Simulation summary

Compound & Space group & Method & Density [g/cm³] & Energy above competing phases [meV/atom] & Cohesive energy [eV/atom] & States at Fermi level [per eV per atom] \\
\hline
NbZnN & Amm2, No. 38 & DFT (r2SCAN) & 7.73 & 163 & 4.96 & 0.15 \\